We ran PET-OMAD-S (machine-learned potential) on Ir2Cu3Al3 (space group P3m1) (+1% (0001) biaxial strain) and found that its volume is 14.3 Å³/atom.

We ran DFT (r2SCAN) on rock-salt SnAs (space group Fm-3m) and found that its density of states within about 0.2 eV of the Fermi level is 0.306 states/eV per atom and its mean Fermi velocity is 15.21 10⁵ m/s.

We ran DFT-PBEsol on FePt6Ag (space group P4/mmm) and found that its volume is 14.8 Å³/atom.

When V4WCr3N4 (space group Amm2) (at the lattice parameters of Nb4WCr3N4) is calculated with TASK, the calculated band gap is 0.00 eV.

When Rh5Al3 (space group Cmmm) (-1% (010) biaxial strain) is calculated with DFT (r2SCAN), the density of states within about 0.2 eV of the Fermi level is 0.528 states/eV per atom, the energy relative to the unstrained cell is 3.398 meV/atom and the mean in-plane stress, positive in tension is -4.103 GPa.

We ran DFT (r2SCAN) on ZrNb2SiC4 (space group R3m) and found that its lattice constant a is 3.151 Å, its lattice constant c is 30.74 Å, its density is 6.656 g/cm³ and its mean distance to the nearest neighbour is 2.183 Å.

When A15 Cr3Rh is calculated with hybrid DFT (HSE06), the volume is 11.9 Å³/atom.

When V8Ga4BC3 (space group R3m) is calculated with DFT-PBEsol, the volume is 11.8 Å³/atom.

We ran hybrid DFT (HSE06) on wolframite-type GaTaO4 (+2% biaxial strain parallel to (010), zero out-of-plane strain) and found that its mean distance to the nearest neighbour is 1.951 Å, its shortest distance from O to its first shell of neighbours is 1.913 Å and its longest distance from O to its first shell of neighbours is 2.131 Å.

When Y3Ru2Au (space group P4/mmm) is calculated with DFT (LDA) (remark: doubtful: it includes the strain energy of another functional's geometry), the formation energy is -0.52 eV/atom.

When Pb4GaTaO8 (space group Cmmm) is calculated with DFT-PBEsol, the electron effective mass is 0.33 m_e.

We ran mBJ on AcCd2BiO6 (space group R3) (-1.2% (0001) biaxial strain) and found that its hole mass (harmonic mean over directions) is 2.931 m_e.